First-principles data

- gas-phase dissociative ionization e⁻ + ZrCl3(OMe) → ZrCl2(OMe) + Cl⁺ + 2 e⁻: ωB97M-V//ωB97X-D3(BJ) (remark: not checked against measurements) thermochemical threshold at 0 K 17.96 eV
- amorphous In-Zn oxide (In:Zn = 1:1), In atom (bonded to 5 O; to 6 O without the defect; 2.49 Å from the defect) at an O vacancy (charge +2; the missing O was bonded to 1 In and 3 Zn; nearest metals Zn at 2.3 Å, Zn at 2.3 Å, Zn at 2.5 Å, In at 2.5 Å and Zn at 3.0 Å): r²SCAN (remark: such values missed their lab check, which had only other elements; a learned potential made the glass) ¹¹⁵In C_Q -164 MHz, quadrupolar asymmetry 0.68
- the aqueous cleavage of the Si-O bond of Si(OH)2-O in the ring Si(OH)2O(SiH2O) (a cluster model of strained SiO2) by HF, 3 further explicit waters, etchant at 1 mol/L, associative path: r2SCAN-D4/SMD//B3LYP-D4 (remark: this method missed its lab check; in ωB97M-V/SMD it lies below a neighboring minimum, so is no barrier from that side) free-energy change from the separated reactants to the second transition state (Si–O bond scission accompanied by hydrogen transfer) at 25 °C -34.2 kJ/mol
- gas-phase reaction Al(CH3CH(CH2)CH3)3 → Al(CH3CH(CH2)CH3)2(CH3CHCH2) + CH3: a collision-limit estimate on ωB97M-V//PBE0-D3(BJ) with Lindemann falloff (remark: not checked against measurements) common logarithm of an upper bound to k in s⁻¹ at 300 °C, N2 bath gas at 100 Pa -9.7